Simulation summary

HSE06-D3(BJ)//r2SCAN+rVV10 run on amorphous Al2O3 with 7.2 OH per nm², reaction O-H* + MoCl5 → O-MoCl4* + HCl at a full inhibitor layer of 1-octanethiol (bound by OctSH + OH* → C8H17S* + H2O; 4.5 per nm²), 1.11 nm² cell (remark: not checked against measurements; its electronic state is in doubt; one patch of a glass that a learned potential made; the separated products may be too high; the slab has a lower form) finished: reaction energy to the fully separated products, referenced to the separated reactants = 0.35 eV
ωB97M-V//r2SCAN+rVV10 run on amorphous InGaZnO4 surface bearing 6.9 OH groups per nm², reaction O-GaEt2* + H2O → O-GaEt(OH)* + C2H6 (co-reactant's ligand exchange; following O-H* + GaEt3 → O-GaEt2* + C2H6; the grafted Ga is bonded to two O of the surface), 1.16 nm² surface cell (remark: not checked against measurements; one patch of a glass that a learned potential made) finished: reaction energy with both reactants and products at infinite separation = -0.84 eV, E_rxn at the most stable site found (separated products vs. separated reactants) = -1.12 eV, reaction energy ΔE, separated reactants → adsorbed products (before desorption) = -1.12 eV, product desorption energy = 0.29 eV
HSE06-D3(BJ)//r2SCAN+rVV10 run on 2×1-reconstructed Ge(001), otherwise Cl-terminated, reaction SiH2(g) → SiH2* (addition to dangling bonds; the Si atom bridges the two sites) at the two atoms of one dimer (bare Ge and bare Ge), 2.56 nm² surface cell (remark: not checked against measurements; a structure isn't fully relaxed) finished: energy change on going from the separated reactants to the product = -3.34 eV
r2SCAN+rVV10//rev-vdW-DF2 run on Cl loss from adsorbed Mo(NH)Cl to give Mo(NH)* and Cl* on β-Mo2N(001) with Mo/N termination (remark: this method puts whole depositions too far uphill; the program warned about an electronic state) finished: ΔEr (each adsorbed species calculated separately) = 0.95 eV
r2SCAN on r2SCAN+rVV10 geometries run on silicon oxycarbide (amorphous, 9 at% C, 0 at% H, model formula Si42C10O64), reaction Si-O + H2 → Si-H + H-O of one molecule with one Si-O bond, single typical site: bond length 1.63 Å, Si under attack with 4 O neighbors, departing O with 2 Si neighbors and a bond angle of 134° (remark: the same calculation in r2SCAN+rVV10 missed its lab check on reaction energies; the glass is a bond-switching model) finished: overall reaction energy from the free gas molecule and guest-free glass to the product (negative if downhill) = 1.76 eV
optB88-vdW//rev-vdW-DF2 run on the reaction CH3NH2* → CH3* + NH2* on Ru(10-11) (remark: not checked against measurements) finished: ΔEr (each adsorbed species calculated separately) = -0.70 eV
r2SCAN+rVV10 run on amorphous RuO2 film on Ru(0001) bearing 3.8 OH/nm² (model of the native oxide on Ru), reaction O-H* + MoF6 → O-MoF5* + HF, 1.57 nm² supercell (remark: not checked against measurements; a structure isn't fully relaxed; one patch of a glass that a learned potential made; the reference surface relaxed to a lower form) finished: energy change of reaction from isolated reactants to adsorbed products = -1.44 eV, reaction energy to the fully separated products, referenced to the separated reactants = -0.74 eV
optB88-vdW//rev-vdW-DF2 run on Al(CH3)3F(ads) → Al(CH3)3(ads) + F(ads) on Al-terminated Al3Ta(110) (remark: this method puts whole depositions too far uphill) finished: ΔEr (each adsorbed species calculated separately) = 0.13 eV
optB88-vdW//r2SCAN+rVV10 run on methylated a-SiO2 (SiOCH model) with 2.8 Si-CH3 and 1.4 OH per nm², reaction OctPO3H2 → C8H18O3P* + H* (by O-H scission, opening one of the surface's Si-O bonds; OctPO3H2 = octylphosphonic acid), 2.90 nm² supercell (remark: not checked against measurements; one patch of a glass that a learned potential made; the slab may have a lower form) finished: ΔEr for forming the adsorbed products from the non-interacting reactants, with the surface annealed = -0.56 eV
rev-vdW-DF2 on r2SCAN+rVV10 geometries run on a-CaMgSi2O6, reaction Ca-O + H2O → Ca-OH + H-O of one molecule with one Ca-O bond, lowest value found among bonds of this type (remark: the same calculation in r2SCAN+rVV10 missed its lab check on reaction energies; a learned potential made the glass; the search is unsure in glasses with a metal) finished: overall reaction energy from the free gas molecule and guest-free glass to the product (negative if downhill) = -0.92 eV
r2SCAN+rVV10 run on amorphous WO3 with an OH density of 4.1 nm⁻², as a model of native W oxide, reaction O-H* + hexyne → O-(hexyne·H)* (hexyne = 3-hexyne), 1.46 nm² supercell (remark: not checked against measurements; one patch of a glass that a learned potential made) finished: ΔEr for forming the adsorbed products from the non-interacting reactants, with the surface annealed = -1.81 eV
r2SCAN+rVV10//rev-vdW-DF2 run on reaction N2* → 2 N* on Si-terminated ZrSi2(021) (axes c < a < b) (remark: not checked against measurements) finished: ΔEr (each adsorbed species calculated separately) = -2.19 eV